Calculations on the etch step (*O)2SiF2 + CHF3(g) → (*O)SiF3 + *OCHF2 (CHF3 breaking the Si-O back bond; once the site has reacted with 1 HF) on amorphous SiO2 with 4.1 OH per nm² (at the Si that starts bonded to F at 1.57, F at 1.58, O at 1.60 and O at 1.61 Å, whose 1.61 Å bond breaks, 1.45 nm² cell) with HSE06-D3(BJ)//r2SCAN+rVV10 with a CCSD(T) cluster correction (remark: r2SCAN+rVV10 missed its lab check on barriers; one patch of a glass that a learned potential made; one site of one small amorphous model; the saddle may be that of another motion; the surface is metastable, as it has a lower form) yield an activation energy from the adsorbed state of 2.67 eV, an E_TS (relative to separated reactants) of 2.34 eV, an E_a,rev of 2.67 eV and an effective activation energy E_a,eff (greatest rise from any state to any later state) of 2.67 eV.